{"compound": "TiMnFe4", "space_group": "No. 216", "system": "Sc(Ti) defect, 1/4 substitution", "method": "r2SCAN meta-GGA", "remark": "doubtful", "ΔE_sub [eV]": 0.71}